Simulation summary

optB88-vdW gives SnReS4 [P-6m2] (uniaxial strain ∥ [1-100]: +3%) a density of states within about 0.2 eV of the Fermi level of 0.329 states/eV per atom.
PBE gives Mo5Cr2 [Fmmm] ((001) plane strained biaxially by +2%) a density of states within about 0.2 eV of the Fermi level of 0.752 states/eV per atom.